Hf4NbMoN6 (space group #38)
functional: PET-OMat-S (machine-learned potential)
lowest optical phonon at the zone centre (negative if imaginary): 123.2 cm⁻¹